Computed values

Sr$_{2}$Ru$_{3}$O$_{8}$(111) surface (C2/m, no. 12)
functional: r²SCAN
E$_{ad}$ of H using r²SCAN: -0.90 eV
E$_{ads}$ of CH$_{3}$ (r2SCAN): 0.30 eV
difference in adsorption energy (H minus CH$_{3}$) at the r2SCAN level: -1.19 eV

ScZr4Te2Se6 (C2/m), (001) surface
functional: r²SCAN
E$_{ad}$ of H using r²SCAN: -0.19 eV
E$_{ad}$ of N using r²SCAN: -0.29 eV
r²SCAN adsorption energy difference ΔE_H* − ΔE_N*: 0.102 eV

Nb3Co4B7 (Cmcm), (113) surface
functional: r²SCAN
E$_{ad}$ of H using r²SCAN: -0.60 eV
E$_{ads}$ of OH (r2SCAN): -1.304 eV
difference in adsorption energy (H minus OH) at the r2SCAN level: 0.70 eV

AgTe$_{3}$(100) surface (Im$\bar{3}$m, no. 229)
functional: r²SCAN
E$_{ad}$ of H using r²SCAN: 0.72 eV

rock salt yttrium monoselenide(100) surface
functional: r²SCAN
E$_{ad}$ of H using r²SCAN: -0.17 eV

MoSi2-type Ti$_{2}$Zn(001) surface (I4/mmm, no. 139)
functional: r²SCAN
E$_{ad}$ of H using r²SCAN: -0.98 eV
E$_{ad}$ of S using r²SCAN: -4.42 eV
r²SCAN adsorption energy difference ΔE_H* − ΔE_S*: 3.45 eV

Cu$_{2}$ZrSn(110) surface (Fm$\bar{3}$m, no. 225), slab: large
functional: r²SCAN
E$_{ad}$ of H using r²SCAN: -0.782 eV

Fe$_{3}$AlGe(0001) surface (R$\bar{3}$m, no. 166)
functional: r²SCAN
E$_{ad}$ of H using r²SCAN: -0.873 eV
E$_{ads}$ of CO (r2SCAN): -1.78 eV
difference in adsorption energy (H minus CO) at the r2SCAN level: 0.91 eV

IrBiSb (P21/c), (100) surface
functional: r²SCAN
E$_{ad}$ of H using r²SCAN: -0.52 eV
E$_{ad}$ of S using r²SCAN: -0.25 eV
r²SCAN adsorption energy difference ΔE_H* − ΔE_S*: -0.27 eV

Nb$_{3}$Ni$_{3}$C(111) surface (Fd$\bar{3}$m, no. 227)
functional: r²SCAN
E$_{ad}$ of H using r²SCAN: -0.96 eV

Nb2S (C2/m), (001) surface
functional: r²SCAN
E$_{ad}$ of H using r²SCAN: -0.31 eV

ScZr3C3O (Amm2), slab: large
functional: r²SCAN
E$_{ad}$ of H using r²SCAN: -0.36 eV